rhombohedral Mg4AgZn2 in R-3m
functional: r²SCAN
interband ε2 (3 eV): 8.3
interband ε2 (5 eV): 1.6

hexagonal Sr2Au2BiSb in P-6m2
functional: r²SCAN+rVV10
interband ε2 (0.5 eV): 6.5
interband ε2 (0.75 eV): 9.7
interband ε2 (1 eV): 10
interband ε2 (1.25 eV): 8.6
interband ε2 (1.5 eV): 7.3
interband ε2 (2 eV): 24

tetragonal HfTaFe2 in P4/mmm
functional: r²SCAN
interband ε2 (0.5 eV): 55
interband ε2 (0.75 eV): 26
interband ε2 (1 eV): 26
interband ε2 (1.25 eV): 26
interband ε2 (1.5 eV): 23
interband ε2 (2 eV): 24

monoclinic Ta2Ni3Pd4 in C2/m
functional: r²SCAN
interband ε2 (0.5 eV): 60
interband ε2 (0.75 eV): 40
interband ε2 (1 eV): 34
interband ε2 (1.25 eV): 35
interband ε2 (1.5 eV): 29
interband ε2 (2 eV): 28

rhombohedral Y3MgPd8 in R3m
functional: r²SCAN
interband ε2 (0.5 eV): 87
interband ε2 (0.75 eV): 73
interband ε2 (1 eV): 37
interband ε2 (1.25 eV): 28
interband ε2 (1.5 eV): 20
interband ε2 (2 eV): 23

hexagonal Zr5Pb3As in P63/mcm
functional: r²SCAN
interband ε2 (0.5 eV): 31
interband ε2 (0.75 eV): 32
interband ε2 (1 eV): 30
interband ε2 (1.25 eV): 22
interband ε2 (1.5 eV): 23
interband ε2 (2 eV): 20

orthorhombic LaIrPt in Imma
functional: r²SCAN
interband ε2 (0.5 eV): 45
interband ε2 (0.75 eV): 31
interband ε2 (1 eV): 31
interband ε2 (1.25 eV): 38
interband ε2 (1.5 eV): 48
interband ε2 (2 eV): 27

monoclinic Ti4Mo2C3P3 in C2/c
functional: r²SCAN
interband ε2 (0.5 eV): 51
interband ε2 (0.75 eV): 42
interband ε2 (1 eV): 36
interband ε2 (1.25 eV): 31
interband ε2 (1.5 eV): 27
interband ε2 (2 eV): 22

monoclinic Pd8P2Te in C2/m
functional: r²SCAN
interband ε2 (0.5 eV): 86
interband ε2 (0.75 eV): 54
interband ε2 (1 eV): 38
interband ε2 (1.25 eV): 30
interband ε2 (1.5 eV): 25
interband ε2 (2 eV): 14

tetragonal Rh2AuBi2 in P4/mbm
functional: r²SCAN
interband ε2 (0.5 eV): 89
interband ε2 (0.75 eV): 69
interband ε2 (1 eV): 54
interband ε2 (1.25 eV): 33
interband ε2 (1.5 eV): 24
interband ε2 (2 eV): 18

monoclinic Sc6Ge2AsS3 in C2/m
functional: r²SCAN
interband ε2 (3 eV): 9.6
interband ε2 (5 eV): 7.0

orthorhombic LiPd3Ga in Cmcm
functional: r²SCAN
interband ε2 (3 eV): 11
interband ε2 (5 eV): 4.6